Calculated properties

formula & symmetry & system & method & remark & result \\
\hline
CoPt2Cu3 & Pmmm & - & DFT-HSE06 & - & average DOS within approximately ±0.2 eV of the Fermi level 0.253 states/eV per atom; DOS spin polarization near E$_{F}$ -13.50 %; Hill-averaged shear modulus G$_{H}$ 63.13 GPa; Hill-averaged Young's modulus 168.1 GPa; maximum local spin moment 2.469 μ_B; polycrystalline Poisson's ratio ν (Hill average) 0.331 \\
AuInSe$_{3}$Zn & No. 8 & - & PBEsol0 & - & theoretical minimum direct band gap 0.669 eV \\
BaIrO$_{2}$ & No. 63 & biaxial ε$_{∥}$ = +2%, (010) plane & PET-OMAD-S (machine-learned potential) & - & ΔE vs. the undeformed cell 6.021 meV per atom; average in-plane stress (tensile positive) 2.701 GPa \\
NbSe2Cl2 & - & sheet & DFT-r2SCAN & - & CBM depth below vacuum 4.12 eV \\
Cd$_{4}$HgMgSe$_{4}$Te$_{2}$ & No. 25 & at 3 GPa & PET-OMat-S (machine-learned potential) & - & mean atomic volume 29.7 A^3/atom \\
AgAuGa$_{2}$S$_{8}$ & No. 2 & - & MACE-MPA-0 (machine-learned potential) & without LO-TO splitting & ω$_{max}$(Γ) 462 1/cm \\
AlGa$_{4}$InN$_{6}$ & No. 65 & -1.6% uniaxial strain parallel to [001] & DFT-r2SCAN & - & mean atomic volume 9.8 A^3/atom \\
Ca4SnGeSe6 & C2/m & - & DFT-PBEsol & doubtful & CBM effective mass 0.15 m_0 \\